* HfMoCN in No. 156, zirconium replacing hafnium (Zr_Hf), 1 in 9: DFT-PBEsol substitution energy 0.03 eV
* InP, gallium replacing indium (Ga_In), 1 in 16: revPBE+D3(BJ) (remark: doubtful: it includes the strain energy of another functional's geometry) substitution energy -0.39 eV
* ScAlN₂ in No. 8, titanium replacing scandium (Ti_Sc) (site 3 of 3), 1 in 6: DFT-PBE substitution energy 1.19 eV
* pyrite-type ZnSe2 in Pa-3, Br substituting for Se, 1 in 16: PBE+D3(BJ) (remark: doubtful: it includes the strain energy of another functional's geometry) substitution energy 0.04 eV
* Hf5Zr in P-6m2, Ta substituting for Hf (site 2 of 3), 1 in 20: DFT-PBEsol substitution energy 0.64 eV
* AuSn₂ in No. 61, antimony replacing tin (Sb_Sn) (site 1 of 2), 1 in 16: PET-OMat-S (machine-learned potential) substitution energy 0.02 eV
* w-BN, carbon replacing nitrogen (C_N), 1 in 36: DFT-PBEsol (remark: doubtful: it includes the strain energy of another functional's geometry) substitution energy 4.62 eV
* HfSiO4 in P21, Al substituting for Si (site 1 of 2), 1 in 4: DFT-r2SCAN (remark: doubtful: it includes the strain energy of another functional's geometry) substitution energy 2.71 eV
* Ti₃W₃C₅ in No. 8, vanadium replacing titanium (site 1 of 2), 1 in 9: MACE-MPA-0 (machine-learned potential) substitution energy 0.85 eV
* Cd2SnGeO6 in R3, Sb substituting for Ge, 1 in 4: DFT-PBE (remark: doubtful: it includes the strain energy of another functional's geometry) substitution energy 0.73 eV
* MgPtHgSi in No. 186, silver replacing mercury (Ag_Hg), 1 in 8: DFT (LDA) (remark: doubtful: it includes the strain energy of another functional's geometry) substitution energy -0.42 eV
* AlBN2 in P3m1, Zn substituting for B, under -1% of biaxial strain in the (0001) plane, 1 in 9: PET-MAD-S 1.6 (machine-learned potential) substitution energy 2.06 eV